rev-vdW-DF2 gives HfMoTa₂O₈ (P2/m, No. 10) (1:1 superlattice) a computed band gap of 0.2 eV.